DFT results

- Cu$_{2}$InAlS$_{4}$ (110) surface (space group I$\bar{4}$): r²SCAN surface energy 0.58 J/m²
- SrMg$_{5}$Bi$_{4}$ (space group P$\bar{3}$m1): r2SCAN+rVV10 shear modulus 20 GPa, Young's modulus 51 GPa
- Sr$_{3}$RuO$_{6}$ (space group P2$_{1}$/c): HSE calculated band gap 1.11 eV
- RuAsP (space group P2/m): r²SCAN density 7.29 g/cm³, energy above competing phases 40 meV/atom, cohesive energy 4.71 eV/atom [measured: RuAsP (loellingite, Pnnm): density = 7.41 g/cm³ (298 K)]
- Mg$_{3}$NiO$_{4}$ (space group Pm$\bar{3}$m): r2SCANh energy of formation -2.63 eV per atom
- ZnAl$_{2}$Se$_{2}$S$_{2}$ (110) surface (space group C2): r²SCAN (remark: may be polar) surface energy 0.56 J/m²
- LaCo3SiB (space group P6/mmm): r²SCAN bulk modulus 174 GPa
- Al2CS (space group I-42d): r2SCAN+rVV10 density 2.69 g/cm³, energy above competing phases -24 meV/atom, cohesive energy 5.29 eV/atom